According to r²SCAN, Hf3 Si1 (space group Pmmn) (lattice fixed to that of Ti3Si) has a density of states within about 0.2 eV of the Fermi level of 0.454 states/eV per atom.
At the SOGGA11 level, Gd1 Ge2 Mn1 Ru1 (space group I-4m2) shows a density of states within about 0.2 eV of the Fermi level of 0.406 states/eV per atom, a spin polarisation near the Fermi level of -26.42 % and a largest spin moment on one atom of 6.806 μB.
At the SCAN+rVV10 level, BeAg2SnSe4 (space group I-42m) (+2% biaxial strain in the (001) plane) shows a density of states within about 0.2 eV of the Fermi level of 0.059 states/eV per atom.
According to r²SCAN, Au1 C2 Fe4 Ge1 (space group P-6m2) has a density of states within about 0.2 eV of the Fermi level of 0.646 states/eV per atom, a spin polarisation near the Fermi level of -54.22 %, an elastic constant C11 of 265.3 GPa, an elastic constant C12 of 105.3 GPa, an elastic constant C13 of 116.6 GPa and an elastic constant C33 of 256.8 GPa.
At the OFR2 level, Ca1 O3 Rh1 (space group Cmcm) shows a density of states within about 0.2 eV of the Fermi level of 0.331 states/eV per atom, a spin polarisation near the Fermi level of -81.04 % and a largest spin moment on one atom of 0.565 μB.
At the r²SCAN level, Al5 Cu4 Rh1 (space group C2/m) shows a density of states within about 0.2 eV of the Fermi level of 0.261 states/eV per atom, a shear modulus (Hill average) of 76.52 GPa, a Young's modulus (Hill average) of 193.5 GPa, a Poisson's ratio (Hill average) of 0.264, a longitudinal speed of sound in a polycrystal of 6.377 km/s and a transverse speed of sound in a polycrystal of 3.609 km/s.
According to r²SCAN+SOC, Pd7PbAs2 (space group I4/mmm) (remark: doubtful) has a density of states within about 0.2 eV of the Fermi level of 0.431 states/eV per atom.
At the GGA-PBEsol level, Cu3 O5 Sr2 (space group Immm) (biaxially strained by -2.25% in the (001) plane, cell otherwise fixed) shows a density of states within about 0.2 eV of the Fermi level of 0.454 states/eV per atom and a mean in-plane stress, positive in tension of -7.473 GPa.
According to r²SCAN, Ge2 Nb1 V2 Zr1 (space group P4mm) has a density of states within about 0.2 eV of the Fermi level of 0.399 states/eV per atom.
According to r²SCAN, Co2 Ge1 Pt2 Si3 (space group Pm) (+5.4% [001]/[010] shear strain) has a density of states within about 0.2 eV of the Fermi level of 0.208 states/eV per atom, an energy relative to the unstrained cell of 14.63 meV/atom and a shear stress of 6.341 GPa.
At the r²SCAN+rVV10 level, Cu7 Ni2 (space group P-31m) shows a density of states within about 0.2 eV of the Fermi level of 0.492 states/eV per atom.
According to r²SCAN, Co4 Ru1 Zr1 (space group F-43m) (biaxially strained by +2% in the (001) plane) has a density of states within about 0.2 eV of the Fermi level of 0.970 states/eV per atom, a spin polarisation near the Fermi level of -50.82 % and a largest spin moment on one atom of 1.766 μB.
According to WC, ZrNi2In5 (space group I4/mmm) has a density of states within about 0.2 eV of the Fermi level of 0.367 states/eV per atom.
According to TM, Co4 Cu1 Pd1 (space group P-6) (-0.8% strain applied along the [11-20] axis) has a density of states within about 0.2 eV of the Fermi level of 0.837 states/eV per atom, a spin polarisation near the Fermi level of -66.67 % and a largest spin moment on one atom of 1.817 μB.
At the GGA-PBEsol level, Co4 Mo5 Nb1 (space group P4/mmm) (remark: doubtful: the cells may be in different spin or electronic states, so their differences needn't come from the stated change) shows a density of states within about 0.2 eV of the Fermi level of 1.265 states/eV per atom and a spin polarisation near the Fermi level of -5.40 %.
At the HSE06+D3(BJ) level, Si2C3 (space group Imma) (+0.8% biaxial strain in the (010) plane) (remark: doubtful: the k-mesh, or the interpolation on it, may be too coarse) shows a density of states within about 0.2 eV of the Fermi level of 0.184 states/eV per atom.